Calculated properties

The copper interstitial (Cu_i) in non-crystalline Hf2Si2N2O5 (arithmetic mean over sites) was studied in HSE06 (remark: this method failed its lab check in oxides; a learned potential made the glass), where its U_eff (q = +1) equals 2.37 eV and its U_eff (q = 0) equals -0.19 eV.